Simulation summary

crystal	space group	case	theory	remark	result
Al2O3/cation-terminated In0.5Ga0.5As(001)	-	Ga atom (bonded to 1 F at 1.79 Å, 1 O at 1.89 Å and 2 As at 2.45 to 2.54 Å; bonded to the added F; 0.6 Å into the In0.5Ga0.5As from the interface) at a Ga dangling bond (backed by two As and one O) with added F (charge 0; 0.1 Å into the In0.5Ga0.5As from the interface) in a stack	HSE06 ΔSCF	atoms' shifts narrowly missed their lab check; one small model of the interface; the alloy is an ordered stand-in	Ga 2p core-level shift relative to the same atom in the defect-free structure 0.30 eV
amorphous Ga-Zn-O with Ga:Zn = 5:1	-	Ga atom (neighbours O at 1.82, 1.87, 1.94, 1.95 and 2.05 Å; nearest metal Ga at 2.85 Å; 3.02 Å from the defect) at an O vacancy (charge +2; the missing O was bonded to 3 Ga; nearest metals Ga at 2.6 Å, Ga at 2.7 Å, Ga at 2.8 Å, Ga at 3.0 Å and Ga at 3.4 Å)	r2SCAN ΔSCF	not checked against measurements; a learned potential made the glass; without the cell's charged background, about 0.2 eV higher per unit of positive charge	Ga 2p binding energy relative to the average for gallium in the defect-free film -0.18 eV
a-Al2O3 on a-InGaZnO4	-	Ga atom (bonded to 1 H at 1.70 Å and 4 O at 1.88 to 1.95 Å; bonded to the added H; 0.8 Å into the amorphous InGaZnO4 from the interface) at an O vacancy with added 2 H (charge +2; 1.7 Å into the amorphous InGaZnO4 from the interface) in a stack	r2SCAN ΔSCF on HSE06 geometries	atoms' shifts narrowly missed their lab check; one small model of the interface	Ga 2p core-level shift relative to the same atom in the defect-free structure 0.69 eV
amorphous In-Ga-O with In:Ga = 1:5	-	Ga atom (with a share of the trapped electrons; neighbours O at 1.86, 1.93 and 1.98 Å; nearest metal Ga at 2.44 Å; 1.39 Å from the defect) at an O vacancy with one H 3.0 Å away (charge -1; as H on metal; the missing O was bonded to 3 Ga; the metals nearest to the vacant site are Ga at 1.4 Å, Ga at 1.7 Å, Ga at 2.2 Å, Ga at 3.5 Å and Ga at 3.5 Å)	HSE06 ΔSCF on r2SCAN geometries	not checked against measurements; a learned potential made the glass; metals trap two of the electrons, and in HSE06 such forms are almost never as stable as charge +1; includes a lasting rearrangement of the glass; without the cell's charged background, about 0.2 eV higher per unit of positive charge	Ga 2p binding energy relative to the average for gallium in the defect-free film -0.42 eV
gallium(III) phosphide	-	substitutional S impurity at the P site adjacent to H at an interstitial site (S_P–H_i), charge 0, atom: Ga with 1 H at 1.62 Å and 3 P at 2.33 Å, 1.6 Å from the defect	PBEsol ΔSCF on r2SCAN geometries	such values missed their lab check, which had only other elements; one k-point can split like atoms by about 0.3 eV	Ga 2p core-level shift (CLS) referenced to the ideal bulk crystal -0.40 eV
amorphous Ga-Zn oxide (Ga:Zn = 2:1)	-	Ga atom (neighbours O at 1.78, 1.87, 1.94 and 1.95 Å; nearest metal Ga at 2.84 Å; 3.63 Å from the defect) at an O vacancy (charge +2; the missing O was bonded to 3 Ga; nearest metals Ga at 2.3 Å, Ga at 2.4 Å, Ga at 2.7 Å, Zn at 2.9 Å and Ga at 3.1 Å)	r2SCAN ΔSCF	not checked against measurements; a learned potential made the glass; includes a lasting rearrangement of the glass; without the cell's charged background, about 0.2 eV higher per unit of positive charge	Ga 2p binding energy relative to the average for gallium in the defect-free film 1.08 eV
beta-gallium(III) oxide	-	substitutional S impurity at the O site adjacent to a substitutional S impurity at the O site (SO–SO), charge +2, on the O site with 3 Ga at 1.84 to 1.94 Å, atom: Ga with 3 O at 1.80 to 1.83 Å and 1 S at 2.27 Å, 2.3 Å from the defect	PBEsol ΔSCF on r2SCAN geometries	such values missed their lab check, which had only other elements	gallium 2p core-electron binding energy minus its value at the same site in the defect-free lattice 0.90 eV; Ga 2p XPS chemical shift vs. the mean of all gallium sites in the defect-free crystal 0.97 eV
amorphous Ga-Zn-O with Ga:Zn = 1:5	-	Ga atom (with a share of the trapped electrons; neighbours O at 1.88, 1.89 and 1.97 Å; nearest metal Zn at 2.38 Å; 4.63 Å from the defect) at an O vacancy holding one H (charge -1; as H on metal; the missing O was bonded to 1 Ga and 3 Zn; nearest metals Ga at 1.7 Å, Zn at 1.8 Å, Zn at 2.3 Å, Zn at 2.6 Å and Zn at 3.1 Å)	HSE06 ΔSCF on r2SCAN geometries	not checked against measurements; a learned potential made the glass; it may ionize in a larger cell; metals trap two of the electrons, and in HSE06 such forms are almost never as stable as charge +1; without the cell's charged background, about 0.2 eV higher per unit of positive charge	Ga 2p binding energy relative to the average for gallium in the defect-free film -0.96 eV
amorphous In-Ga oxide (In:Ga = 1:2)	-	Ga atom (neighbours O at 1.95, 1.97, 1.98 and 2.12 Å; H at 1.59 Å; nearest metal Ga at 3.02 Å; 1.59 Å from the defect) at an O vacancy holding two H (charge 0; as two H on metals; the missing O was bonded to 3 Ga; nearest metals Ga at 1.9 Å, Ga at 2.3 Å, Ga at 2.4 Å, Ga at 2.9 Å and Ga at 3.0 Å)	LAK ΔSCF on r2SCAN geometries	not checked against measurements; a learned potential made the glass	Ga 2p binding energy relative to the average for gallium in the defect-free film -0.08 eV
a-HfO2 on a-InGaZn4O7	-	Ga atom (bonded to 3 O at 1.81 to 2.21 Å and 1 N at 1.83 Å; bonded to the added N; 0.2 Å into the amorphous InGaZn4O7 from the interface) at an O vacancy with 2 N in place of 2 O beside it (charge +6; 1.3 Å into the amorphous InGaZn4O7 from the interface) in a stack	HSE06 ΔSCF	atoms' shifts narrowly missed their lab check; one small model of the interface; includes a wider rearrangement of the stack; an unsure alignment; atoms move off their sites; the defect has rebonded away from its first site	Ga 2p core-level shift relative to the same atom in the defect-free structure 0.92 eV
amorphous 1:4:1 indium-gallium-zinc oxide	-	Ga atom (with a share of the trapped electrons; neighbours O at 1.88, 1.94, 1.96 and 2.03 Å; nearest metal Ga at 2.57 Å; 4.29 Å from the defect) at interstitial H (charge -1; as a hydroxyl; nearest metals Ga at 2.4 Å, In at 2.4 Å, Ga at 2.5 Å, Zn at 2.6 Å and Ga at 2.7 Å)	LAK ΔSCF on r2SCAN geometries	not checked against measurements; a learned potential made the glass; metals trap two of the electrons, and in HSE06 such forms are almost never as stable as charge +1; without the cell's charged background, about 0.2 eV higher per unit of positive charge	Ga 2p binding energy relative to the average for gallium in the defect-free film 0.04 eV
amorphous In-Ga oxide (In:Ga = 1:1)	-	Ga atom (neighbours O at 1.85, 1.86, 1.94 and 2.05 Å; H at 1.80 Å; nearest metal Ga at 2.91 Å; 1.6 Å from the defect) at an O vacancy holding one H (charge +1; as H on metal; the missing O was bonded to 1 In and 2 Ga; nearest metals Ga at 1.6 Å, In at 2.1 Å, Ga at 2.1 Å, In at 3.5 Å and Ga at 3.7 Å)	HSE06 ΔSCF on r2SCAN geometries	not checked against measurements; a learned potential made the glass; without the cell's charged background, about 0.2 eV higher per unit of positive charge	Ga 2p binding energy relative to the average for gallium in the defect-free film 0.45 eV
amorphous In-Ga-Zn oxide (In:Ga:Zn = 2:3:1)	-	Ga atom (neighbours O at 1.83, 1.91, 1.92 and 1.99 Å; H at 1.76 Å; nearest metal Ga at 2.93 Å; 1.76 Å from the defect) at an O vacancy holding one H (charge -1; as H on metal; the missing O was bonded to 1 In, 2 Ga and 1 Zn; nearest metals Zn at 1.6 Å, Ga at 2.0 Å, Ga at 2.1 Å, In at 2.5 Å and Ga at 2.9 Å)	r2SCAN ΔSCF	not checked against measurements; a learned potential made the glass; it may ionize in a larger cell; metals trap two of the electrons, and in HSE06 such forms are almost never as stable as charge +1; without the cell's charged background, about 0.2 eV higher per unit of positive charge	Ga 2p binding energy relative to the average for gallium in the defect-free film -0.38 eV
monoclinic ZrO2	P21/c	Al on Zr's site next to Ga on Zr's site, charge -2, atom: Ga with 5 O at 1.92 to 2.06 Å, part of the defect	PBEsol ΔSCF on r2SCAN geometries	such values missed their lab check, which had only other elements	ΔEB(Ga 2p) relative to Ga_Zr (q = -1) -0.11 eV
amorphous 3:2:1 indium-gallium-zinc oxide	-	Ga atom (neighbours O at 1.80, 1.82, 1.88 and 1.95 Å; nearest metal In at 2.98 Å; 2.46 Å from the defect) at interstitial H (charge +1; as a hydroxyl; nearest metals Ga at 2.5 Å, In at 2.6 Å, In at 2.7 Å, In at 2.8 Å and In at 2.8 Å)	HSE06 ΔSCF on r2SCAN geometries	not checked against measurements; a learned potential made the glass; without the cell's charged background, about 0.2 eV higher per unit of positive charge	Ga 2p binding energy relative to the average for gallium in the defect-free film 0.35 eV
Al2O3 on GaN(0001)	-	Ga atom (bonded to 2 N at 1.92 to 1.95 Å and 2 O at 1.93 to 1.97 Å; 1.8 Å from the defect's centre; 0.9 Å into the GaN from the interface at the Ga face (0001) of GaN) at an N vacancy (charge +3; 1.5 Å into the GaN from the interface at the Ga face (0001) of GaN) in a stack	HSE06 ΔSCF	atoms' shifts narrowly missed their lab check; one small model of the interface; the glass has partly ordered; includes a wider rearrangement of the stack; atoms move off their sites	Ga 2p core-level shift relative to the same atom in the defect-free structure 1.76 eV
amorphous 4:1:1 indium-gallium-zinc oxide	-	Ga atom (with a share of the trapped electrons; neighbours O at 1.88, 1.88 and 1.90 Å; nearest metal In at 2.68 Å; 1.61 Å from the defect) at an O vacancy holding one H (charge -1; as H on metal; the missing O was bonded to 1 In and 2 Ga; nearest metals Ga at 1.6 Å, In at 1.7 Å, Ga at 2.1 Å, In at 3.5 Å and In at 3.6 Å)	r2SCAN ΔSCF	not checked against measurements; a learned potential made the glass; it may ionize in a larger cell; metals trap two of the electrons, and in HSE06 such forms are almost never as stable as charge +1; without the cell's charged background, about 0.2 eV higher per unit of positive charge	Ga 2p binding energy relative to the average for gallium in the defect-free film -0.56 eV
amorphous In-Ga-O with In:Ga = 2:1	-	Ga atom (neighbours O at 1.82, 1.83, 1.83 and 1.94 Å; nearest metal Ga at 3.00 Å; 3.17 Å from the defect) at interstitial H (charge +1; as a hydroxyl; nearest metals In at 2.5 Å, In at 2.6 Å, In at 2.7 Å, In at 2.7 Å and Ga at 3.2 Å)	HSE06 ΔSCF on r2SCAN geometries	not checked against measurements; a learned potential made the glass; without the cell's charged background, about 0.2 eV higher per unit of positive charge	Ga 2p binding energy relative to the average for gallium in the defect-free film 0.38 eV
Al2SiO5/GaN(0001) stack	-	Ga atom (bonded to 3 N at 1.91 to 1.94 Å and 1 Cl at 2.19 Å; bonded to the added Cl; 1.1 Å into the GaN from the interface at the Ga face (0001) of GaN) at a Ga dangling bond (backed by three N) with added Cl (charge 0; 0.1 Å into the GaN from the interface at the Ga face (0001) of GaN) in a stack	PBEsol ΔSCF on HSE06 geometries	atoms' shifts narrowly missed their lab check; one small model of the interface; includes a wider rearrangement of the stack	Ga 2p XPS chemical shift relative to the average binding energy inside defect-free GaN 0.47 eV; initial-state Ga 2p CLS vs. the mean line of the defect-free GaN interior 0.39 eV; screening contribution to the Ga 2p core-level shift, referenced to the average inside the GaN without the defect 0.08 eV
amorphous phase of InGaZnO4 (3 K/ps quench)	-	Ga atom (with a share of the trapped electrons; neighbours O at 1.93, 2.03, 2.03 and 2.07 Å; nearest metal Ga at 2.60 Å; 1.21 Å from the defect) at an O vacancy with one H 3.7 Å away (charge -1; as H on metal; the missing O was bonded to 1 In, 1 Ga and 2 Zn; the metals nearest to the vacant site are Ga at 1.2 Å, Ga at 1.7 Å, Ga at 2.8 Å, Zn at 3.0 Å and In at 3.3 Å)	HSE06 ΔSCF on r2SCAN geometries	not checked against measurements; a learned potential made the glass; it may ionize in a larger cell; metals trap two of the electrons, and in HSE06 such forms are almost never as stable as charge +1; without the cell's charged background, about 0.2 eV higher per unit of positive charge	Ga 2p binding energy relative to the average for gallium in the defect-free film -0.49 eV
amorphous Ga-Zn-O with Ga:Zn = 1:2	-	Ga atom (with a share of the trapped electrons; neighbours O at 1.86, 1.93 and 2.00 Å; nearest metal Zn at 2.60 Å; 1.72 Å from the defect) at an O vacancy (charge 0; the missing O was bonded to 1 Ga and 3 Zn; nearest metals Zn at 1.5 Å, Ga at 1.7 Å, Zn at 2.2 Å, Zn at 2.2 Å and Zn at 3.3 Å)	LAK ΔSCF on r2SCAN geometries	not checked against measurements; a learned potential made the glass	Ga 2p binding energy relative to the average for gallium in the defect-free film -0.38 eV
amorphous In-Ga-O with In:Ga = 3:1	-	Ga atom (neighbours O at 1.81, 1.87 and 1.87 Å; H at 1.56 Å; nearest metal Ga at 3.04 Å; 1.56 Å from the defect) at an O vacancy holding one H (charge -1; as H on metal; the missing O was bonded to 2 In and 2 Ga; nearest metals Ga at 1.8 Å, In at 2.3 Å, In at 2.6 Å, Ga at 3.4 Å and Ga at 3.5 Å)	LAK ΔSCF on r2SCAN geometries	not checked against measurements; a learned potential made the glass; the structure isn't a minimum in HSE06; it may ionize in a larger cell; metals trap two of the electrons, and in HSE06 such forms are almost never as stable as charge +1; includes a lasting rearrangement of the glass; without the cell's charged background, about 0.2 eV higher per unit of positive charge	Ga 2p binding energy relative to the average for gallium in the defect-free film -0.17 eV
amorphous In-Ga-Zn oxide (In:Ga:Zn = 1:2:1)	-	Ga atom (neighbours O at 1.89, 1.95, 1.99 and 2.00 Å; H at 1.61 Å; nearest metal Zn at 3.04 Å; 1.61 Å from the defect) at interstitial H (charge -1; as H on metal; nearest metals Ga at 1.6 Å, Ga at 2.7 Å, Zn at 2.7 Å, Zn at 3.0 Å and Zn at 3.3 Å)	LAK ΔSCF on r2SCAN geometries	not checked against measurements; a learned potential made the glass; usually not the lowest form at this charge; without the cell's charged background, about 0.2 eV higher per unit of positive charge	Ga 2p binding energy relative to the average for gallium in the defect-free film -0.72 eV
a-Al2O3 on a-InGa3Zn2O8	-	Ga atom (bonded to 5 O at 1.86 to 2.04 Å; 2.8 Å from the defect's centre; 1.0 Å into the amorphous InGa3Zn2O8 from the interface) at interstitial O (charge 0; 0.9 Å into the amorphous InGa3Zn2O8 from the interface) in a stack	HSE06 ΔSCF	atoms' shifts narrowly missed their lab check; one small model of the interface	Ga 2p XPS peak shift toward higher binding energy from the average position inside the amorphous InGa3Zn2O8 before the defect is introduced 0.36 eV
Al0.25Ga0.75N grown pseudomorphically on GaN(0001)	-	Ga atom (bonded to 3 N at 1.88 Å; 2.0 Å from the defect's centre; 6.0 Å into the GaN from the interface at the N face (000-1) of GaN) at interstitial H (charge +1; 5.0 Å into the GaN from the interface at the Ga face (0001) of GaN) in a stack	HSE06 ΔSCF	atoms' shifts narrowly missed their lab check; one small model of the interface; the alloy is an ordered stand-in	Ga 2p core-level shift relative to the same atom in the defect-free structure 1.15 eV
amorphous 2:1:3 indium-gallium-zinc oxide	-	Ga atom (with a share of the trapped electrons; neighbours O at 1.83, 1.94 and 1.98 Å; nearest metal In at 2.72 Å; 3.02 Å from the defect) at an O vacancy (charge 0; the missing O was bonded to 2 In, 1 Ga and 1 Zn; nearest metals In at 2.3 Å, In at 2.4 Å, Zn at 2.5 Å, Ga at 3.0 Å and Zn at 3.2 Å)	r2SCAN ΔSCF	not checked against measurements; a learned potential made the glass	Ga 2p binding energy relative to the average for gallium in the defect-free film -0.37 eV
amorphous 1:1:2 indium-gallium-zinc oxide	-	Ga atom (neighbours O at 1.81, 1.84 and 1.85 Å; H at 1.69 Å; nearest metal Zn at 2.87 Å; 1.69 Å from the defect) at an O vacancy with one H 3.4 Å away (charge -1; as H on metal; the missing O was bonded to 1 Ga and 3 Zn; the metals nearest to the vacant site are Zn at 1.5 Å, Ga at 1.6 Å, Zn at 2.8 Å, Zn at 3.3 Å and Zn at 3.4 Å)	HSE06 ΔSCF on r2SCAN geometries	not checked against measurements; a learned potential made the glass; metals trap two of the electrons, and in HSE06 such forms are almost never as stable as charge +1; without the cell's charged background, about 0.2 eV higher per unit of positive charge	Ga 2p binding energy relative to the average for gallium in the defect-free film 0.40 eV
amorphous Ga-Zn-O with Ga:Zn = 1:1	-	Ga atom (neighbours O at 1.95, 1.96, 1.98 and 2.12 Å; H at 1.55 Å; nearest metal Ga at 2.82 Å; 1.55 Å from the defect) at interstitial H (charge -1; as H on metal; nearest metals Ga at 1.5 Å, Zn at 2.1 Å, Ga at 2.7 Å, Zn at 2.9 Å and Ga at 3.1 Å)	r2SCAN ΔSCF	not checked against measurements; a learned potential made the glass; usually not the lowest form at this charge; includes a lasting rearrangement of the glass; without the cell's charged background, about 0.2 eV higher per unit of positive charge	Ga 2p binding energy relative to the average for gallium in the defect-free film -0.23 eV
Si3N4 on polar Al0.25Ga0.75N surfaces	-	Ga atom (bonded to 1 H at 1.86 Å and 4 N at 1.97 to 2.02 Å; bonded to the added H; 5.8 Å into the Al0.25Ga0.75N from the interface at the metal face (0001) of Al0.25Ga0.75N) at interstitial H (charge -1; 5.1 Å into the Al0.25Ga0.75N from the interface at the metal face (0001) of Al0.25Ga0.75N) in a stack	r2SCAN ΔSCF on HSE06 geometries	atoms' shifts narrowly missed their lab check; one small model of the interface	Ga 2p core-level shift relative to the same atom in the defect-free structure -0.71 eV
a-SiO2 on a-InGaZnO4	-	Ga atom (bonded to 4 O at 1.81 to 1.91 Å; 3.8 Å from the defect's centre; 2.8 Å into the amorphous InGaZnO4 from the interface) at interstitial O (charge +2; 6.2 Å into the amorphous InGaZnO4 from the interface) in a stack	HSE06 ΔSCF	atoms' shifts narrowly missed their lab check; one small model of the interface; includes a wider rearrangement of the stack; an unsure alignment; atoms move off their sites	Ga 2p XPS peak shift toward higher binding energy from the average position inside the amorphous InGaZnO4 before the defect is introduced 0.27 eV
amorphous 1:3:2 indium-gallium-zinc oxide	-	Ga atom (neighbours O at 1.80, 1.85, 1.85 and 1.91 Å; nearest metal Zn at 2.85 Å; 2.08 Å from the defect) at an O vacancy (charge +2; the missing O was bonded to 3 Ga and 1 Zn; nearest metals Ga at 2.1 Å, Ga at 2.3 Å, Ga at 2.3 Å, Zn at 2.4 Å and Ga at 3.0 Å)	HSE06 ΔSCF on r2SCAN geometries	not checked against measurements; a learned potential made the glass; without the cell's charged background, about 0.2 eV higher per unit of positive charge	Ga 2p binding energy relative to the average for gallium in the defect-free film 0.73 eV
a-HfO2 on a-InGa3Zn2O8	-	Ga atom (bonded to 4 O at 1.84 to 1.90 Å; 2.0 Å from the defect's centre; 1.8 Å into the amorphous InGa3Zn2O8 from the interface) at C on O's site with added H (charge +7; 2.9 Å into the amorphous InGa3Zn2O8 from the interface) in a stack	r2SCAN ΔSCF on HSE06 geometries	atoms' shifts narrowly missed their lab check; one small model of the interface; includes a wider rearrangement of the stack; an unsure alignment; atoms move off their sites	Ga 2p core-level shift relative to the same atom in the defect-free structure 1.58 eV